First-principles data

## Al4P2S3, (11-20) film, about 8 Å thick (on the ordered crystal's own axes)
PBE results
remark: doubtful
density of electronic states g(E) within roughly 0.2 eV on either side of the Fermi level: 0.497 states/eV per atom

## (100) IrCoGeSi surface in P21, 13.9 Å thick film
r²SCAN results
density of electronic states g(E) within roughly 0.2 eV on either side of the Fermi level: 0.636 states/eV per atom